First-principles data

## clean Ru(0001), reaction [C5H9O2]* + Ru(tmm)(CO)3 → [C5H9O2]Ru(tmm)(CO)2* + CO (Ru(tmm)(CO)3 = tricarbonyl(trimethylenemethane)ruthenium) at a full inhibitor layer of pivalic acid (bound by tBuCOOH → C5H9O2* + ½ H2; 3.8 per nm²), less one molecule per cell,, lateral cell area: 1.57 nm²
r2SCAN+rVV10 results
remark: not checked against measurements; the separated products may be too high
energy of the separated products relative to the separated reactants: 0.71 eV

## beta-gallia [C2/m], vacancy on the gallium sublattice, Ga site type: 4 × O at mean 1.84 Å, spin polarization 2 μB at q = -1 and 1 μB at q = -2, metastable minimum used for q = -2
DFT-r2SCAN results
remark: one charge is never the lowest (negative U); this method missed its lab check
(2-/-) CTL above the VBM: 1.35 eV
(2-/-) CTL below the CBM: 1.68 eV

## Hf0.5Zr0.5O2 in the polar orthorhombic Pca2_1 structure with Al replacing 6.25% and Si replacing 3.12% of the cations, charge-balanced by vacancies on 1.56% of the O sites, no applied stress, random alloy modelled by one Zr15Hf14Al2SiO63 SQS, single-domain, axis convention: 1 the longest axis, 3 parallel to P on the fluorite-referenced branch
DFT-PBEsol results
remark: not checked against measurements
stiffness matrix element C44: 69 GPa
stiffness matrix element C55: 23 GPa
stiffness matrix element C66: 81 GPa

## clean Cu(111), tetrakis(dimethylamido)hafnium adsorbed on a full inhibitor layer of (dimethylamino)dimethyl(octyl)silane (bound by SiMe2(nOct)(NMe2) → SiC12H28N* + ½ H2; 1.3 per nm²), less one molecule per cell,, lateral cell area: 1.48 nm²
r2SCAN+rVV10 results
remark: not checked against measurements
molecular adsorption energy (negative if bound): -1.58 eV

## gas-phase reaction TaI2 → TaI + I
a collision-limit estimate on ωB97M-V//PBE0-D3(BJ) results
remark: not checked against measurements; a ground state's spin is unsure; spin-orbit coupling is treated only roughly
log₁₀ of the upper-bound high-pressure-limit rate coefficient in s⁻¹ at 200 °C: -24.0
log₁₀ of the upper-bound high-pressure-limit rate coefficient in s⁻¹ at 300 °C: -17.0
log₁₀ of the upper-bound high-pressure-limit rate coefficient in s⁻¹ at 400 °C: -12.0

## amorphous InGaO_x (In/Ga = 3/1), Ga atom (bonded to 4 O; 2.30 Å from the defect) at interstitial H (charge +1; as a hydroxyl; nearest metals Ga at 2.3 Å, In at 2.6 Å, In at 2.8 Å, In at 3.0 Å and In at 3.0 Å)
DFT-r2SCAN results
remark: not checked against measurements; a learned potential made the glass; without the cell's charged background, about 0.2 eV higher per unit of positive charge; with the core hole its sign may differ
Ga 1s binding energy shift in the initial-state approximation, relative to the Ga mean in the pristine film: -0.19 eV
initial-state contribution to the Ga 1s binding energy shift, referenced to the same atom with no defect present: -0.04 eV

## amorphous SiBCN with 8 at.% H (Si28B24N54C8H10 model), reaction B-N + H2O → B-OH + H-N of one molecule with one B-N bond, one 1.45 Å bond, chosen for its low-lying saddle point, between the attacked B (bonded to 3 N) and the leaving N (bonded to 1 H and 2 B, at 104° and 118° to the bond)
r2SCAN on r2SCAN+rVV10 geometries results
remark: not checked against measurements; the glass is a bond-switching model; other bonds change too; this glass's gap and easiest reactions may be those of defects
energy of the pre-reaction complex relative to the gas-phase molecule and the bare glass: -0.86 eV

## SiH4* dissociation into SiH3* + H* on ScSi(010) (Sc/Si termination, c < a < b setting)
harmonic transition-state theory on optB88-vdW//rev-vdW-DF2 results
remark: the same calculation in rev-vdW-DF2 missed its lab check on barriers
200 °C forward rate constant, log10(k/s⁻¹): 10.3
300 °C forward rate constant, log10(k/s⁻¹): 10.7
400 °C forward rate constant, log10(k/s⁻¹): 11.1
log10(k_rev/s⁻¹) at 300 °C, per site at unit coverages: 7.5
reactive sticking coefficient at 300 °C (log10): 0.0

## reactant complex of the gas-phase reaction MoO2Br2 + cyclo[NHSiH2NHSiH2] → MoO(cyclo[NSiH2NHSiH2])(OH)Br2, singlet; second reactant: a molecular model of a silazane ring of two Si; surface modeled: silicon nitride
ωB97X-D3(BJ) results
d(H–N) for the bond broken by the reaction: 1.01 Å
H-N Mayer bond order (bond broken by the reaction): 0.91
Mo–N distance (bond formed in the reaction): 2.23 Å
Mayer bond order (MBO) of the Mo–N bond created during the reaction: 0.46
H–O distance (bond formed in the reaction): 2.90 Å
Mayer bond order (MBO) of the H–O bond created during the reaction: 0.00

## initially clean Al(110) after adsorption of 4.4 S atoms per nm², lateral cell area of 0.90 nm²
r2SCAN+rVV10 results
remark: a rebuilt layer, which a real surface needn't reach
mean net atomic charge (Bader) of added S with 4 Al neighbors: -1.66 e
mean S-Al bond length for added S bonded to 4 Al: 2.495 Å

## gaseous SI2, name: sulfur diiodide
ωB97X-D3(BJ) results
harm. freq. (mode 1/3, ascending): 96 cm⁻¹
harm. freq. (mode 2/3, ascending): 378 cm⁻¹
harm. freq. (mode 3/3, ascending): 413 cm⁻¹

## amorphous HfO2 with 6.7 OH per nm², reaction [I]* + HfCl4 → Cl* + [I]HfCl3 at a full inhibitor layer of iodoethane (bound by EtI → C2H5* + I*; 1.7 per nm²), 1.19 nm² cell
ωB97M-V//r2SCAN+rVV10 results
remark: not checked against measurements; one patch of a glass that a learned potential made
energy of the separated products relative to the separated reactants: 1.39 eV

## amorphous In-Ga oxide (In:Ga = 1:5), Ga atom (bonded to 4 O; 3.88 Å from the defect) at an O vacancy (charge 0; the missing O was bonded to 3 Ga; nearest metals Ga at 1.5 Å, Ga at 1.6 Å, Ga at 2.2 Å, Ga at 3.5 Å and Ga at 3.9 Å)
LAK on r2SCAN geometries results
remark: such values missed their lab check; a learned potential made the glass
⁷¹Ga quadrupolar coupling constant C_Q: 15.7 MHz

## reaction CHC* → CH* + C* on Co/Si-terminated CoSi(100) precovered with 12.8 Si per nm², simulation cell of 1.17 nm² in the surface plane
harmonic transition-state theory on RPBE//rev-vdW-DF2 results
remark: the barrier may be too high, as the path starts above the reactants' lowest state
200 °C forward rate constant, log10(k/s⁻¹): 1.2
300 °C forward rate constant, log10(k/s⁻¹): 3.4
400 °C forward rate constant, log10(k/s⁻¹): 4.9

## atomic O adsorbed on GaAs(100)-(2×2), ending in As dimers with one H each, 0.78 adsorbates per nm²
ωB97M-V//r2SCAN+rVV10 results
remark: not checked against measurements; at best metastable, as a reacted form is lower in r2SCAN+rVV10; a bond of the surface opens
adsorption energy (negative if bound): -4.77 eV
adsorption energy using one-half the total energy of free O2 as the zero: -2.10 eV

## Cu4Sc3Si4 [Immm], structure optimized with r2SCAN, axes chosen so that c > b > a
PBEsol + Boltzmann transport with a constant mean free path results
remark: not checked against measurements
transverse orbital magnetoresistance Δρ/ρ at Bλ = 100 T nm (averaged over three axes): 1.1 %
transverse orbital magnetoresistance Δρ/ρ at Bλ = 1000 T nm (averaged over three axes): 31 %
longitudinal orbital magnetoresistance Δρ/ρ at Bℓ = 100 T nm, averaged over three axes: 0.37 %
longitudinal orbital magnetoresistance Δρ/ρ at Bℓ = 1000 T nm, averaged over three axes: 5.9 %

## gaseous AsEtCl2
PBE0-D3(BJ) results
molecular dipole moment: 2.70 D
energy of the highest-lying occupied molecular orbital: -7.64 eV
calculated ΔE_HOMO-LUMO: 6.22 eV
zero-point vibrational correction: 179.6 kJ/mol
standard entropy S° at 298 K: 365 J/(mol K)
ω of the strongest IR band (harmonic): 384 cm⁻¹

## beta-trisilicon tetranitride, defect pair of phosphorus replacing silicon and phosphorus replacing silicon, charge -1, spin 1/2, about C1 symmetry, nucleus: Si with 4 N at 1.72 to 1.74 Å, 2.59 Å from the atom with the most spin
DFT-HSE06 results
remark: this charge is never the stable one
N↑ − N↓ in the atom's Voronoi cell: 0.042 electrons
integrated s spin density inside the atomic PAW sphere: 0.001 electrons
site-projected net spin of p character (PAW sphere): 0.004 electrons
d-orbital spin population in the atom's PAW sphere: 0.011 electrons

## L12 NbZn3 [Pm-3m], r²SCAN geometry
HSE06 + Boltzmann transport with a constant mean free path results
remark: not checked against measurements
transverse orbital magnetoresistance Δρ/ρ at Bλ = 100 T nm (averaged over three axes): 0.57 %
transverse orbital magnetoresistance Δρ/ρ at Bλ = 1000 T nm (averaged over three axes): 21 %
longitudinal orbital magnetoresistance Δρ/ρ at Bℓ = 100 T nm, averaged over three axes: 0.19 %
longitudinal orbital magnetoresistance Δρ/ρ at Bℓ = 1000 T nm, averaged over three axes: 4.6 %

## the aqueous equilibrium [OsO4] + H2O ⇌ [OsO4(OH)]⁻ + H⁺
r2SCAN-D4/SMD//B3LYP-D4 with no outer waters and a literature proton hydration energy results
remark: the same calculation in ωB97M-V/SMD missed its lab check; the method's mean absolute error on like measurements is 4.0 log units
pKa (25 °C): 15.9

## C9La7Os4 [C2/m], r²SCAN geometry, b < c < a setting
DFT-r2SCAN results
Fermi velocity averaged over the Fermi surface: 1.98 ×10⁵ m/s

## gas-phase dissociation SnCl3(NHtBu)⁺ → SnCl3 + NHtBu⁺ (rearranged)
ωB97M-V//ωB97X-D3(BJ) results
remark: not checked against measurements; the ion is at best metastable
dissociation energy D_0: -0.83 eV

## amorphous InGaZnO4 of low density (5.24 g/cm³), Ga atom (bonded to 4 O at 1.81 to 1.86 Å) (the higher in coupling of 2 such), defect-free, quenched sample 8
DFT-r2SCAN results
remark: such values missed their lab check; a learned potential made the glass
⁷¹Ga quadrupolar coupling constant C_Q: 18.3 MHz
EFG asymmetry parameter η: 0.41

## clean Ir(111), N atom (bonded to 2 C and Hf, and to Ir of the surface; one of 2 alike) of intact adsorbed Hf(NMe2)4, adsorbate coverage of 0.98 per nm²
PBEsol ΔSCF on r2SCAN+rVV10 geometries results
remark: not checked against measurements
BE(N 1s) + Φ(adsorbate-free surface) − BE(N 1s, N bonded to 2 C and Hf in Hf(NMe2)4 gas): 0.70 eV

## amorphous InZnO_x (In/Zn = 1/2), O vacancy (charge +1; the missing O was bonded to 2 In and 2 Zn; nearest metals Zn at 2.1 Å, Zn at 2.2 Å, In at 2.3 Å, In at 2.6 Å and Zn at 3.3 Å)
DFT-r2SCAN results
remark: not checked against measurements; a learned potential made the glass; it may ionize in a larger cell; this form is never the stable one in HSE06
root-mean-square width of the entire electron spin resonance spectrum arising from indium, gallium and hydrogen hyperfine interactions: 213.6 mT
standard deviation of the full EPR spectrum due to In, Ga and H hyperfine splittings excluding the largest-contributing nucleus: 127.0 mT
unpaired-spin participation ratio relative to the cell size (about 160 atoms): 0.070

## the gas-phase reaction HfF4(AsH3) → HfF4 + AsH3
a collision-limit estimate on ωB97M(2)//PBE0-D3(BJ) results
remark: not checked against measurements
log₁₀ of the upper-bound high-pressure-limit rate coefficient in s⁻¹ at 200 °C: 12.7

## the gas-phase dissociative electron attachment e⁻ + V(NH2)2 → V(NH2) + NH2⁻
r2SCAN-D4//ωB97X-D3(BJ) results
remark: not checked against measurements
Eth (thermochemical, 0 K): 3.09 eV

## B–S pair (neutral atoms, isolated), lowest state found, E(AB) − E(A) − E(B)
scalar-relativistic MP2 results
remark: not checked against measurements
interaction energy ΔE_int at 0.3 Å: 881.8 eV
interaction energy ΔE_int at 0.35 Å: 614.8 eV
interaction energy ΔE_int at 0.4 Å: 438.0 eV
interaction energy ΔE_int at 0.45 Å: 319.2 eV
interaction energy ΔE_int at 0.5 Å: 238.2 eV
interaction energy ΔE_int at 0.6 Å: 142.1 eV

## orthorhombic lead zirconium oxide, aluminum replacing lead, at the 4h position with 8 O nearest neighbours, average bond length 2.73 Å
DFT-r2SCAN results
remark: this charge state isn't settled
d_min(Al–O), q = 0: 1.80 Å
displacement of Al from the lattice site in charge state 0: 0.72 Å

## wurtzite Ga0.75Sc0.25N alloyed with In at 12.5% of the cation sites, no applied stress, one SQS realization with cell contents Ga30Sc12In6N48
DFT-PBEsol results
remark: not checked against measurements
kt^2: 7.0 %

## 4H-carborundum, defect pair of germanium replacing silicon and a vacancy on the carbon sublattice, 4H host, Si-sublattice h site and C-sublattice k site, +1 charge state, spin-1/2, near-Cs symmetry
r2SCAN on HSE06 geometries results
total spin population on the C atoms: 0.29 electrons
total spin population on the Ge atoms: 0.14 electrons
total spin population on the Si atoms: 0.56 electrons

## prereaction complex for the addition WO2Cl2(g) + NH3(g) → W(NH2O)(OH)Cl2(g), singlet state
r2SCAN-D4//ωB97X-D3(BJ) results
remark: not checked against measurements; strong spin-orbit coupling is left out
enthalpy relative to the separated reactants at 298 K: -80.7 kJ/mol